First-principles data

At the HSE level, a S–vacancy defect pair (SN–VN) in 2H-AlN (-1 charge state, S = 1/2, symmetry close to C1) shows a N↑ − N↓ summed over all Al atoms of 0.72 electrons, a N↑ − N↓ summed over all N atoms of 0.27 electrons and a N↑ − N↓ summed over all S atoms of 0.01 electrons.
At the DD-PBE0 on HSE06 geometries level, F on O's site next to F on O's site in θ-Al2O3 (C2/m) (charge +1, spin 1/2, on the O site with 3 Al at a mean 1.83 Å and the O site with 3 Al at a mean 1.79 Å, about C1 symmetry) (remark: this charge is never the stable one) shows a N↑ − N↓ summed over all Al atoms of 0.60 electrons, a N↑ − N↓ summed over all F atoms of 0.17 electrons and a N↑ − N↓ summed over all O atoms of 0.23 electrons.